First-principles data

tetragonal InAl₂P₂As (No. 119), +1.5% (001) biaxial strain by PET-OMAD-S (machine-learned potential) -> energy relative to the unstrained cell 3.085 meV/atom, mean in-plane stress, positive in tension 1.436 GPa
trigonal Al-Ir-Ag-Cu compound AlIrAgCu (No. 156) by PET-MAD-S 1.6 (machine-learned potential) -> bulk modulus 147 GPa